CoPdPt2Ge2Si2 (I4mm)
functional: DFT-PBEsol
formation energy from the elements: -0.46 eV per atom

tantalum niobium germanide (Ta2NbGe6) (C222, no. 21)
functional: DFT (r2SCAN)
remark: doubtful: it includes the strain energy of another functional's geometry
formation energy from the elements: -0.23 eV per atom

yttrium manganese tin germanide (YMn6SnGe5) (P-6m2, no. 187)
functional: DFT-PBEsol
remark: doubtful: it includes the strain energy of another functional's geometry
formation energy from the elements: -0.32 eV per atom

zinc metagermanate (C2/c, no. 15)
functional: DFT (r2SCAN)
remark: doubtful: it includes the strain energy of another functional's geometry
formation energy from the elements: -1.74 eV per atom

TaNb3As2P2 (Pmm2, no. 25)
functional: MACE-MPA-0 (machine-learned potential)
formation energy from the elements: -0.78 eV per atom

MoPBr (P63mc)
functional: PBE+D3(BJ)
formation energy from the elements: -0.31 eV per atom

hafnium zirconium titanium nitride (HfZrTi2N2) (Cmmm, no. 65)
functional: PET-OMat-S (machine-learned potential)
formation energy from the elements: -1.32 eV per atom

aluminum gallium nitride (Al3GaN4) (P63mc, no. 186)
functional: MACE-MPA-0 (machine-learned potential)
formation energy from the elements: -1.23 eV per atom

ZrCuSiAs (P4/nmm, no. 129)
functional: optB86b-vdW
remark: doubtful: it includes the strain energy of another functional's geometry
formation energy from the elements: -0.63 eV per atom

Bi2InSbTe6 (Pm, no. 6), sheet, 1 ML
functional: PBE+D3(BJ)
formation energy from the elements: -0.11 eV per atom

magnesium orthostannate (Pbam, no. 55)
functional: DFT-PBEsol
formation energy from the elements: -2.35 eV per atom

In4As3N (Pm-3m, no. 221)
functional: DFT-PBE
remark: doubtful: it includes the strain energy of another functional's geometry
formation energy from the elements: 0.32 eV per atom